{"compound": "zinc-blende AlP", "space_group": "F-43m", "method": "GLLB-SC", "me* [m₀]": 0.33}